Simulation summary

Task: estimate the r2SCAN on r2SCAN+rVV10 geometries result for an O atom (in C5H9O2; bonded to C; accepting an H bond from O) of reacted tBuCOOH (split into C5H9O2 (on Si) and H (on O)) on dehydrated a-SiO2 surface carrying free OH groups (1.4 per nm²) alongside strained, exposed Si atoms (coverage = 0.69/nm2) (remark: one small patch, and a learned potential made the glass; the surface is metastable, as it has a lower form; other products may be lower).
Answer: Bader charge on O in the ground state -1.21 e, Q_Bader of O (final state, incl. core-hole charge) -0.69 e and ΔN_Bader of the adsorbate (core-hole state minus ground state, overestimates charge transfer) 0.09